Calculated properties

* ordered Sn0.5Ge0.5Te (R3m): HSE theoretical least direct gap 1.33 eV, theoretical band gap with spin-orbit coupling 0.00 eV
* MnMgBr6 (P-31m): r²SCAN+U+rVV10 electron density of states mass 4.3 m_e, effective density of conduction states at 300 K 2.2e+20 per cm³, distance to the next conduction band of its spin 0.00 eV, distance to the conduction bottom of the other spin 2.14 eV, hole mass 1.9 m_e, hole density of states mass 2.1 m_e
* Ga4Mg7Sr3 (C2/m): r²SCAN colour CIELAB (L*) 81, colour CIELAB (a*) 0.00, colour CIELAB (b*) -2, colour CIELAB (C*) 2
* Ir7Y2 (R-3m): r²SCAN electrons per atom (filled shells, Y 4d) 2.1, band centre from the Fermi level (filled shells, Y 4d) -2.82 eV, electrons per atom (filled shells, Ir 5d) 7.9, band centre from the Fermi level (filled shells, Ir 5d) -3.16 eV
* Yb2Si5N8 (Cc): HSE theoretical least direct gap 2.16 eV, theoretical band gap with spin-orbit coupling 1.61 eV, theoretical least direct gap with spin-orbit coupling 1.61 eV
* KH2SCl (Pmma): r²SCAN+rVV10 hole density of states mass 5.1 m_e, effective density of valence states at 300 K 2.9e+20 per cm³, distance to the next valence band 0.33 eV
* Al2FeTeO8 (Cmmm): r²SCAN+U sizes of spin moments (with spin-orbit coupling, Fe) 1.76 μB
* La3As2O7Br (P42/mnm): r²SCAN nearest neighbours (As–O) 1.76 Å, nearest neighbours (La–O) 2.36 Å, nearest neighbours (La–Br) 3.12 Å
* PrPbO2Cl (P21/m): r²SCAN electrons per atom (filled shells, O 2p) 4.9, band centre from the valence band top (filled shells, O 2p) -2.00 eV, electrons per atom (filled shells, Cl 3p) 5.5, band centre from the valence band top (filled shells, Cl 3p) -2.94 eV
* K2In2B2P4O16(OH)2 (P-1): r²SCAN electron mass (at 19° from [1−11]) 0.51 m_e, electron mass (at 24° from [10−1]) 0.63 m_e, electron mass (at 17° from [011]) 0.76 m_e
* NiVGe (Pnma): r²SCAN mean Bader basin volume (V) 10.8 Å³, mean Bader basin volume (Ni) 12.7 Å³, mean Bader basin volume (Ge) 16.0 Å³
* SnMnMgS4 (Imma): r²SCAN states at Fermi level with spin-orbit coupling 0.10 per eV per atom
* ordered RhGa0.5Al0.5 (P4/mmm): r²SCAN permittivity at 633 nm (ε1) 1.9, permittivity at 633 nm (ε2) 14
* Ga3Au5Ca2 (Cmc21): r²SCAN states at the Fermi level per eV per atom of its element (Ca 3d) 0.34, states at the Fermi level per eV per atom of its element (Au 5d) 0.081, states at the Fermi level per eV per atom of its element (Ga 4s) 0.062, states at the Fermi level per eV per atom of its element (Ga 4p) 0.53
* Fe2AgRbBr8 (P-3): r²SCAN+U+rVV10 hole mass (in the ab plane) 6.4 m_e, hole mass (along c) 4.5 m_e
* SnRhSr (P4/nmm): r²SCAN+rVV10 interband ε2 (0.5 eV) 15, interband ε2 (0.75 eV) 18, interband ε2 (1 eV) 16, interband ε2 (1.25 eV) 19, interband ε2 (1.5 eV) 18, interband ε2 (2 eV) 15